Simulation summary

formula & case & theory & remark & energy change on desorption of the etch product [eV] \\
\hline
(-111) HfF4 surface & reaction Hf(CH3)2* + 2 F* → Hf vacancy + HfF2(CH3)2(g) at a top Hf atom (originally bonded to 6 F), 1.78 nm² surface cell & ωB97M-V//r2SCAN+rVV10 & not checked against measurements & 2.79 \\
YF3(010) with one added YF3 unit & reaction Y(hfac)2* + F* → YF(hfac)2(g) at the added Y atom (originally bonded to 6 F), 1.66 nm² surface cell & HSE06-D3(BJ)//r2SCAN+rVV10 & not checked against measurements & 2.53 \\